According to GGA-PBE, InVO3 [Pnma] (on the lattice of InCrO3) has a net magnetic moment μ of 0.40 Bohr magnetons per atom. According to GGA-PBE, β-tin(IV) nitride has an a-axis length of 8.941 Å, a unit-cell parameter c of 3.471 Å, a crystal density of 5.696 g/cm³ and a mean NN distance of 2.052 Å. Experiment gives Sn3N4 (γ, spinel, Fd-3m) a density of 7.42 g/cm³. At the DFT-LDA level, tetragonal scandium tantalate [I-4m2] shows a V/N of 12.8 A^3/atom. According to GGA-PBE, monoclinic FeCoGeSi [P2_1] (+1.5% (001) biaxial strain) has an a-axis length of 4.612 Å, a b of 4.613 Å, a unit-cell parameter c of 4.519 Å, a crystal density of 7.444 g/cm³, a mean NN distance of 2.333 Å and a minimum distance from Si to its nearest neighbors of 2.309 Å.